Simulation summary

## FeNa₂S₂ [Ibam]
hybrid DFT (HSE06) results
calculated band gap: 2.3 eV

## VMoO5 [P4/n], bands: r2scan
DFT (r2SCAN) results
frontier d bandwidth W_d: 1.08 eV
largest hopping integral in the frontier d bands: 0.122 eV
effective lattice dimensionality set by the strong intersite hopping amplitudes: 2
on-site energy spread within the frontier d manifold: 0.00 eV

## silicon mononitride [Cmc2₁]
DFT (r2SCAN) results
enthalpy of formation: -1.0 eV per atom

## Cs4FeS2I2 [C2/m]
r2SCAN+rVV10 results
magnetic moment: 0.0 μB/atom